Computed values

Task: estimate the r²SCAN on HSE06 geometries result for F on O's site in HfO2 [Pca21] (charge 0, spin 1/2, on the O site with 3 Hf at a mean 2.10 Å, about C1 symmetry) (remark: this charge is never the stable one; the electron may be partly the host's own).
Answer: net spin magnetization summed over all F sites 0.01 electrons, net spin magnetization summed over all Hf sites 0.65 electrons and net spin magnetization summed over all O sites 0.35 electrons

Q: What does hybrid DFT (HSE06) give for a nearest-neighbor F_O–Sn_Si pair in alpha-quartz SiO2 (spin-1/2 center with charge 0 and roughly C1 symmetry)?
A: The net spin magnetization summed over all F sites is 0.00 electrons, the net spin magnetization summed over all O sites is 0.48 electrons, the net spin magnetization summed over all Si sites is 0.01 electrons and the net spin magnetization summed over all Sn sites is 0.50 electrons.